## AlInP2(100) [zincblende (110)]/SrCO3(001) interface
r2SCAN+rVV10 with HSE06 band edges results
valence band lineup (AlInP2 measured from SrCO3): 2.32 eV
conduction band lineup (AlInP2 measured from SrCO3): -1.90 eV

## Al0.5Ga0.5As/GaAs(001) heterojunction with an interfacial Cu interstitial, 2D concentration of 0.78×10¹⁴ atoms per cm²
DFT (r2SCAN) results
bulk-to-interface segregation energy ΔE_seg (GaAs bulk reference): -0.19 eV
bulk-to-interface segregation energy ΔE_seg (Al0.5Ga0.5As bulk reference): 0.01 eV

## FeSi(100)/FeGa3(001) interface
r2SCAN+rVV10 with HSE06 band edges results
valence band lineup (FeSi measured from FeGa3): -0.03 eV
conduction band lineup (FeSi measured from FeGa3): 0.51 eV

## ScCu/6H-SiC(000-1) interface
r2SCAN with HSE06 band edges results
remark: this method failed its lab check
Schottky barrier height for electrons: 0.83 eV
Schottky barrier height for holes: 2.08 eV

## P63/mmc AlTi4N3(0001) on Pnma LaInO3(110)
r2SCAN+rVV10 results
d_min (film–substrate): 2.00 angstrom
interface dipole potential step ΔV: 1.08 eV

## Mo3Ru gate electrode on amorphous HfO2
DFT (r2SCAN) results
remark: a learned potential made the glass; this method failed a lab check: effective work function on HfO₂
WF_eff: 3.890 eV

## P63/mmc Ti3Al(10-10) on I41md TaAs(001)
r2SCAN+rVV10 results
d_min (film–substrate): 2.50 angstrom
contact potential V_c: -0.68 eV

## Fm-3m Cs2TeBr6(100) on P-4m2 AlGaAs2(001) [zincblende (100)]
r2SCAN+rVV10 with HSE06 band edges results
valence band lineup (Cs2TeBr6 measured from AlGaAs2): -1.81 eV
conduction band lineup (Cs2TeBr6 measured from AlGaAs2): -1.12 eV

## Al(110)/VS4(010) interface
r2SCAN+rVV10 results
d_min (film–substrate): 2.26 angstrom
interface dipole potential step ΔV: -0.36 eV

## hexagonal CdS(0001)A with an YCo5(0001) overlayer
r2SCAN+rVV10 with HSE06 band edges results
remark: this method failed a lab check: a barrier's change between two metals on one substrate
Schottky barrier height for electrons: 0.76 eV
Schottky barrier height for holes: 1.43 eV

## crystalline HfVN2 on amorphous ZrO2 with 7 O/nm² between them
DFT (r2SCAN) results
remark: a learned potential made the glass
vacuum WF of the gate electrode with the dielectric removed: 5.599 eV

## Pd(001) coating on rhenium diboride-type ReB2(10−10)
r2SCAN+rVV10 results
remark: this method failed its lab check
interface separation energy: 4.71 J m⁻²
work of adhesion W_ad (at most 2γ_metal): 4.20 J m⁻²
wetting angle: 0 °

## KZnF3(100)/PbClF(001) interface
r2SCAN+rVV10 with HSE06 band edges results
valence band lineup (KZnF3 measured from PbClF): 0.55 eV

## CoSi2 on GaAs(110)
r2SCAN with HSE06 band edges results
remark: this method failed a lab check: a barrier's change between two contacts on one III–V crystal; this method failed a lab check: a barrier's change between two nitrides or other such compounds on Si or Ge
Schottky barrier height for electrons: 0.63 eV
Schottky barrier height for holes: 0.60 eV

## I-42d CdGeAs2(100) on F-43m InP(100), fit 2
r2SCAN+rVV10 results
remark: not checked against measurements
valence band lineup (CdGeAs2 measured from InP): 0.44 eV
conduction band lineup (CdGeAs2 measured from InP): -0.49 eV

## YGa2/Cd2SeTe(001) interface
DFT (r2SCAN) results
interfacial energy per unit area (γ_int): -0.20 J m⁻²

## amorphous-SiO2/mostly crystalline HfO2 interface with an oxide layer of Sr and Lu in a 75:25 ratio
r2SCAN with HSE06's opening results
remark: a learned potential made the glass
calculated band gap E_g of the slab: 4.745 eV

## In0.875Al0.125P/In0.3125Al0.6875As on In0.3125Al0.6875As(001)
HSE06+SOC results
conduction band lineup (In0.3125Al0.6875As measured from In0.875Al0.125P): 0.357 eV
valence band lineup (In0.875Al0.125P measured from In0.3125Al0.6875As): -0.153 eV
calculated band gap E_g of In0.875Al0.125P: 1.678 eV
calculated band gap E_g of In0.3125Al0.6875As: 1.883 eV

## GaN/In0.125Al0.625Ga0.25N interface, (0001) orientation, at the in-plane lattice constant of Al0.25Ga0.75N
HSE06+SOC results
remark: this method failed a lab check: barrier for holes
valence band lineup (GaN measured from In0.125Al0.625Ga0.25N): 0.263 eV

## ZrPt3/ZnS(001) interface
DFT (r2SCAN) results
interfacial energy per unit area (γ_int): 1.12 J m⁻²

## Cu2WS4(001)/BaSnF6(10-10) interface
r2SCAN+rVV10 results
work of separation per unit area: 0.22 J m⁻²
d_min (film–substrate): 2.90 angstrom
interface dipole potential step ΔV: -0.20 eV

## crystalline V3YN4 on amorphous ZrO2 with 2 O/nm² between them
DFT (r2SCAN) results
remark: a learned potential made the glass; this method failed its lab check
WF_eff: 4.019 eV

## amorphous-SiO2/mostly crystalline HfO2 interface with an oxide layer of Ac and Ge in a 50:50 ratio
r2SCAN with HSE06's opening results
remark: a learned potential made the glass
calculated band gap E_g of the slab: 4.718 eV

## Pm-3m Ba3SnO(110) on P42/m PdS(110)
r2SCAN+rVV10 results
remark: this method failed a lab check: work of separation
work of separation per unit area: 1.90 J m⁻²

## HfGa2/AlN(000-1) interface
r2SCAN with HSE06 band edges results
remark: this method failed its lab check
Schottky barrier height for electrons: 2.44 eV
Schottky barrier height for holes: 3.17 eV

## 4H-SiC with an amorphous Al0.5Y0.5O1.09N0.27 overlayer
DFT (r2SCAN) results
remark: a learned potential made the glass
mass density of the insulator: 4.065 g/cc
relative permittivity of the insulating film at optical frequencies: 3.612

## Co2FeAl(110)/CuInS2(110) interface
r2SCAN+rVV10 results
remark: this method failed a lab check: work of separation
work of separation per unit area: 1.83 J m⁻²

## TiSi2/Si(111) interface, with segregated F
r2SCAN with HSE06 band edges results
remark: this method failed its lab check
Schottky barrier height for electrons: 0.36 eV
Schottky barrier height for holes: 0.76 eV

## PtGa2 on GaN(0001)
DFT (r2SCAN) results
interfacial energy per unit area (γ_int): 1.48 J m⁻²

## Sn/GaN(10-10) interface
r2SCAN with HSE06 band edges results
remark: this method failed its lab check
Schottky barrier height for electrons: 1.06 eV
Schottky barrier height for holes: 2.09 eV

## NbGe2(10-11)/BeO(10-10) interface
r2SCAN+rVV10 results
remark: this method failed a lab check: work of separation
work of separation per unit area: 0.55 J m⁻²

## LiBr(100)/hexagonal GaN(11-20) interface
r2SCAN+rVV10 results
work of separation per unit area: 1.25 J m⁻²
d_min (film–substrate): 1.99 angstrom
interface dipole potential step ΔV: -0.81 eV